Calculated properties

dissociation of gaseous Zn(O2CH) into Zn and O2CH by B2GP-PLYP-D3(BJ)//ωB97X-D3(BJ) (remark: not checked against measurements) → bond dissociation energy at 0 K 2.31 eV
cubic indium oxide, O self-interstitial (O_i), charge +1, spin 1/2, about C1 symmetry, nucleus: In with 6 O at 2.12 to 2.24 Å, 4.62 Å from the atom with the most spin by hybrid DFT (HSE06) → quadrupole coupling eQVzz/h of ¹¹⁵In 145 MHz, field-gradient asymmetry η 0.74, net spin on the atom (in its Voronoi cell) 0.000 electrons
individual Cu atom on the (0001) surface of Hf by DFT (PBEsol) → distance to the nearest Hf atom (at its lowest site) 2.64 Å, height above the clean surface's outermost atom (at its lowest site) 1.89 Å, magnitude of its Hirshfeld spin moment (at its lowest site) 0.00 μB, energy in the hcp hollow less that in the fcc hollow 0.039 eV
bare W(110) slab, reaction Hf(NEtMe)4 → C12H31HfN4* + H* (by C-H scission; Hf(NEtMe)4 = tetrakis(ethylmethylamido)hafnium) at a full inhibitor layer of butanal (bound by butanal → C4H7O* + ½ H2; 4.0 per nm²), 1.48 nm² supercell by r2SCAN+rVV10 (remark: an unconfirmed saddle) → reacting C-H distance at the transition state 1.60 Å, reacting H-W distance at the transition state 1.79 Å, reacting C-W distance at the transition state 2.40 Å
amorphous ternary oxide containing indium and gallium in a mole ratio of 1 to 5, Ga atom (bonded to 4 O; 3.40 Å from the defect) at interstitial H (charge -1; as H on metal; nearest metals Ga at 1.5 Å, Ga at 2.8 Å, Ga at 3.1 Å, Ga at 3.3 Å and In at 3.4 Å) by DFT (r2SCAN) (remark: not checked against measurements; a learned potential made the glass; usually not the lowest form at this charge; without the cell's charged background, about 0.2 eV higher per unit of positive charge; with the core hole its sign may differ) → initial-state Ga 1s binding-energy shift (relative to its element's mean in the defect-free film) 0.07 eV, initial-state Ga 1s binding-energy shift (relative to the same atom without the defect) -0.02 eV
amorphous InGaZnO4 of low density (5.24 g/cm³), O atom (bonded to 2 In and 1 Ga; 3.78 Å from the defect) at an O vacancy (charge +2; the missing O was bonded to 1 In, 1 Ga and 1 Zn; nearest metals In at 1.8 Å, Zn at 2.1 Å, Ga at 2.5 Å, Zn at 2.8 Å and Zn at 3.1 Å) by DFT (r2SCAN) (remark: not checked against measurements; a learned potential made the glass; includes a lasting rearrangement of the glass; without the cell's charged background, about 0.2 eV higher per unit of positive charge; with the core hole its sign may differ) → initial-state O 1s binding-energy shift (relative to its element's mean in the defect-free film) 0.20 eV, initial-state O 1s binding-energy shift (relative to the same atom without the defect) -0.26 eV
bare CoSi2(111), ending in a Si-Co-Si trilayer, surface Si atom (bonded to 3 Co and 3 Si, and to N of the adsorbate; level with the adsorbate-free surface's top heavy atom) beside intact adsorbed HNEt2, coverage 0.91 per nm² by r2SCAN ΔSCF on r2SCAN+rVV10 geometries (remark: its lab check passed, but had no case like this) → core-level Si 2p3/2 binding energy (from the Fermi level, calibrated to one measured line) 99.43 eV, core-level Si 2p3/2 binding-energy shift (relative to the substrate's own line) 0.05 eV, initial-state part of the Si 2p3/2 shift (relative to the substrate's own line) 0.09 eV, final-state (screening) part of the Si 2p3/2 shift (relative to the substrate's own line) -0.04 eV
SiBr2N(CH3)2 adsorbed on the Si-terminated C54 TiSi2(111) surface by RPBE//rev-vdW-DF2 (remark: the same calculation in rev-vdW-DF2 missed its lab check) → formation energy (against CH4(g), NH3(g), SiH4(g), HBr(g) and H2(g)) 0.39 eV
iridium oxide in P42/mnm, tetragonal, rutile-type structure, in tension along [100], other stresses relaxed by DFT (r2SCAN) (remark: run without spin, though a magnetic state lies lower at the highest stress) → strain energy (at 1% tensile strain) 0.4 meV/atom, strain energy (at 2.5% tensile strain) 2.2 meV/atom, strain energy (at 5% tensile strain) 9.2 meV/atom, strain energy (at 7.5% tensile strain) 21.5 meV/atom, strain energy (at 10% tensile strain) 39.7 meV/atom, strain energy (at 12.5% tensile strain) 64.4 meV/atom
Be + Ge system (two neutral atoms in free space), ΔE = E_pair − ΣE_atom, lowest electronic state identified by scalar-relativistic Hartree-Fock (remark: not checked against measurements) → interaction energy (0.1 Å apart) 8996.8 eV, interaction energy (0.125 Å apart) 6251.7 eV, interaction energy (0.15 Å apart) 4531.0 eV, interaction energy (0.2 Å apart) 2574.5 eV, interaction energy (0.25 Å apart) 1588.4 eV, interaction energy (0.3 Å apart) 1052.0 eV
zirconium nitride in Fm-3m, cubic, bound F–vacancy pair, with the vacancy on the Zr site,, F with 3 Zr and 4 N neighbors, including Zr vacancy formation, chemical potentials from gaseous F2 for F and the pure element for Zr by PBEsol on rescaled r2SCAN geometries (remark: not checked against measurements) → solution energy (without zero-point energy) 2.09 eV, solution energy (with zero-point energy from r2SCAN) 2.13 eV
dissociative (e,2e) reaction of gas-phase SiFBrI leading to neutral SiFI and the Br⁺ ion by r2SCAN-D4//ωB97X-D3(BJ) (remark: not checked against measurements) → thermochemical threshold energy at 0 K 14.29 eV
gaseous BH(OH2), name: aquahydridoboron by binary-encounter-Bethe (BEB) theory on Hartree-Fock orbitals with an ωB97M-V threshold (remark: not checked against measurements; a structure keeps a stray imaginary mode) → electron-impact ionization rate coefficient (Maxwellian electrons, kT = 2 eV) 9.7e-16 m³/s, electron-impact ionization rate coefficient (Maxwellian electrons, kT = 3 eV) 4.3e-15 m³/s, electron-impact ionization rate coefficient (Maxwellian electrons, kT = 5 eV) 1.7e-14 m³/s, electron-impact ionization rate coefficient (Maxwellian electrons, kT = 10 eV) 5.7e-14 m³/s
a-Si2N2O (NH2: 1.7 nm⁻², OH: 3.4 nm⁻², NH: 3.4 nm⁻²), reaction O-H* + HfCp(NMe2)3 → O-Hf(C5H5)(NMe2)2* + HNMe2 (HfCp(NMe2)3 = (cyclopentadienyl)tris(dimethylamido)hafnium), 1.18 nm² supercell by r2SCAN+rVV10 (remark: one patch of a glass that a learned potential made; the slab has a lower form) → H-N distance at the transition state (a bond that the reaction forms) 1.23 Å, Hf-O distance at the transition state (a bond that the reaction forms) 3.40 Å, O-H distance at the transition state (a bond that the reaction breaks) 1.27 Å, Hf-N distance at the transition state (a bond that the reaction breaks) 2.19 Å, lower bound on the transition state's imaginary frequency 421 cm-1, zero-point correction to the transition-state energy (relative to the separated reactants) -0.01 eV
lone Ni adatom at a B-type step edge on the Ni(111) surface by RPBE → distance to the nearest Ni atom (at the step's foot) 2.35 Å, Bader charge (at the step's foot) 0.02 e, magnitude of its Hirshfeld spin moment (at the step's foot) 0.82 μB
α-cristobalite SiO2(101) with 4.9 single silanols per nm², etch step (*NH)2(*O)SiF + HCl(g) → (*NH)2SiClF + *OH (HCl breaking the Si-O back bond; NH in place of two of the site's O neighbours), 1.63 nm² cell by r2SCAN+rVV10 (remark: charges from the smooth valence density) → total Bader charge of the atoms that came from the gas (at the transition state) -0.02 e, total Bader charge of the atoms that came from the gas (with the products adsorbed) -0.09 e